DFT results

According to r²SCAN, with a core hole, rock-salt TiC (space group Fm-3m) (element: C) has a mean C 1s binding energy with a core hole of 281.37 eV and a range of the C 1s binding energies over the sites of 0.00 eV.